Computed values

## (0001) surface of GaN, hydrogen-terminated away from the reaction site, reaction SiH2(g) + NH2* → NH(SiH3)* (insertion in a surface bond) at a surface Ga atom, H on three top atoms in four, a neighbouring Ga bears H, 1.05 nm² cell
transition-state theory on HSE06-D3(BJ)//r2SCAN+rVV10 results
remark: not checked against measurements; a higher saddle may lie on the way; the surface rearranged as it relaxed
log10 of the rate constant of crossing the barrier in s⁻¹ (from the adsorbed state, 700 °C): -2.9
log10 of the rate constant of crossing the barrier in s⁻¹ (from the adsorbed state, 900 °C): 0.0
log10 of the rate constant of crossing the barrier in s⁻¹ (from the adsorbed state, 1100 °C): 2.1

## [Sb(C5H7O2)(OH)2] (solvent: water), seesaw, singlet, ligand bound by 2 carbonyl O; ligand, in any protonation state: acetylacetonate
B3LYP-D4/C-PCM with no outer waters results
O-H bond length of the most positive H: 0.972 Å
zero-point energy: 358.6 kJ/mol
coordination number of Sb: 4

## an isolated pair of neutral Br and Tc atoms, lowest electronic state found, head-on collision, by centre-of-mass energy
scalar-relativistic r2SCAN results
remark: not checked against measurements
distance of closest approach (at 300 eV): 0.887 Å
distance of closest approach (at 1000 eV): 0.636 Å
distance of closest approach (at 3000 eV): 0.4586 Å

## gaseous Rh(Me-amd)2, name: bis(N,N'-dimethylacetamidinato)rhodium
ωB97M-V//ωB97X-D3(BJ) results
remark: not checked against measurements; a ground state's spin is unsure; spin-contaminated
adiabatic ionization energy: 6.46 eV